We ran vdW-DF3-opt1 on Ba2CaGaO [P4/mmm] (remark: doubtful: the cell and its end members may not have kept one structure) and found that its ΔH_mix relative to Ca₃GaO (Pm3̄m) and Ba₃GaO (Pm3̄m) is 14.44 meV/atom.